compound; space group; case; method; remark; result
H2* on NH-precovered Rh(111), 7.9 NH nm⁻²; -; periodic surface cell of 1.01 square nanometres; RPBE//rev-vdW-DF2; a rough estimate, and no saddle; molecular penetration barrier of the covering layer, gas-phase reference 0.63 eV
Ho-substituted Pbca Hf0.5Zr0.5O2 (antipolar orthorhombic), Ho/(all cations) = 6.25%, compensating O vacancy site fraction = 1.56%; -; no applied stress, one SQS realization with cell contents Hf15Zr15Ho2O63; HSE06 on r2SCAN+rVV10 geometries; "not checked against measurements; 4f levels left out"; "E_HOMO − E_HOMO(polar Pca2_1 phase), anion-aligned -0.09 eV; conduction band edge relative to that of the polar Pca21 phase, with levels aligned at the anions 0.04 eV"
InGaZnO4; P2/m; Sn on Ga's site next to a vacancy of Ga, with its cations ordered, net spin 2 μB at charge 0 and 1 μB at charge -1; DD-r2SCAN + one-dimensional multiphonon theory with HSE06 coupling; "one charge is never the lowest (negative U); the spin is unsure; from an extrapolated curve; such values missed their lab check badly, and real capture can be far faster"; direct NMP electron capture cross section, 300 K, charge state 0 5.1e-18 cm²
Si(100)-(2×1):Cl with Cl–Si–Si–Cl dimers; -; C atom (bonded to 2 H, and to Cl and Si of the surface) of intact adsorbed CH2, θ = 0.85 nm⁻²; r2SCAN ΔSCF on r2SCAN+rVV10 geometries; "not checked against measurements; at best metastable, as a reacted form is lower; less sure, as electrons probably drifted into a level that the hole pulls down"; "C 1s CLS relative to C coordinated to 4 H in an isolated CH4 molecule 0.16 eV; final-state term of ΔBE(C 1s) vs. gas-phase CH4 (reference C bonded to 4 H) -3.32 eV"
bare Cu(111); -; N atom (bonded to 3 C and Al) of intact adsorbed AlH3(NMe3), coverage 1.14 per nm²; RPBE ΔSCF on r2SCAN+rVV10 geometries; "its lab check passed, but had no case like this; at best metastable, as a reacted form is lower; the hole is probably overscreened in this small cell"; N 1s core-level binding energy relative to E_F (calibrated against one experimental peak) 401.49 eV
amorphous ternary oxide containing indium and gallium in a mole ratio of 1 to 5; -; O atom (neighbours Ga at 1.84 Å (which has 4 O), Ga at 1.84 Å (4 O), In at 2.26 Å (6 O)), melt-quench model no. 3, without defects; LAK ΔSCF on r2SCAN geometries; "not checked against measurements; a learned potential made the glass"; O 1s XPS binding energy shift vs. the mean over O atoms in the defect-free film -0.07 eV
CH3F_ads → CH3_ads + F_ads on silicon-terminated Mo5Si3(110); -; -; harmonic transition-state theory on optB88-vdW//rev-vdW-DF2; "the same calculation in rev-vdW-DF2 missed its lab check on barriers; a structure isn't fully relaxed"; "log10 of the rate constant of the forward reaction in s⁻¹ at 200 °C 6.5; log10 of the rate constant of the forward reaction in s⁻¹ at 300 °C 7.5; log10 of the rate constant of the forward reaction in s⁻¹ at 400 °C 8.3; log₁₀(k_−1/s⁻¹), reverse step, per site with θ = 1 for each reacting adsorbate, T = 300 °C -7.6; log10 of the reactive sticking coefficient at 300 °C -4.4"
beta-Ga2O3; C2/m, monoclinic; As_Ga defect, Ga site, CN = 6 (O), d_avg = 2.00 Å, M = 1 μB (q = +1), 0 μB (q = 0), metastable at q = +1; HSE06; one charge is never the lowest (negative U); "configuration-coordinate difference ΔQ between the q = +1 and q = 0 equilibrium geometries 2.45 amu^½ Å; largest atomic displacement between the +1 and 0 charge states 0.20 Å"
nitrogen vacancy with an added chlorine atom near the interface of SiO2 deposited on the polar faces of GaN; -; 1.3 Å into the GaN from its (0001) gallium-face interface with SiO2 (interface 1); HSE06; "one site in one model; this method missed its lab check"; "energy of the +2/+1 transition level relative to the valence-band edge of GaN 2.27 eV; energy of the +1/0 transition level relative to the valence-band edge of GaN 2.50 eV"
Ag; Fm-3m, cubic; free-standing (111) slab, 0.71 nm thick,, 3 atomic planes, ordered array of 6.9 N adatoms per nm² on the upper surface; RPBE on rescaled r2SCAN geometries; not checked against measurements; energy of adsorption per nitrogen atom from 1/2 N2, negative when bound, neglecting zero-point vibrations 3.42 eV
amorphous In-Ga-Zn oxide (In:Ga:Zn = 5:1:3); -; O atom (neighbours In at 2.07 Å (which has 5 O), In at 2.18 Å (6 O), In at 2.23 Å (5 O), In at 2.47 Å (6 O)), defect-free, quenched sample 6, 1 eV broadening, energy scale calibrated to ZnO's measured peak; r2SCAN with half a core hole; "such values missed their lab check; a learned potential made the glass"; energy position of peak 5 of 5 in the O K-edge X-ray absorption near-edge structure 546.6 eV
LiF; Fm-3m, cubic; under [111] uniaxial tensile stress; r2SCAN; past the first instability in r2SCAN; "separation of the lithium–fluorine neighbours most extended by the load at 17.5% applied tensile strain 2.108 Å; separation of the lithium–fluorine neighbours most extended by the load at 20% applied tensile strain 2.128 Å; separation of the lithium–fluorine neighbours most extended by the load at 22.5% applied tensile strain 2.149 Å; separation of the lithium–fluorine neighbours most extended by the load at 25% applied tensile strain 2.171 Å; separation of the lithium–fluorine neighbours most extended by the load at 27.5% applied tensile strain 2.195 Å; separation of the lithium–fluorine neighbours most extended by the load at 30% applied tensile strain 2.219 Å"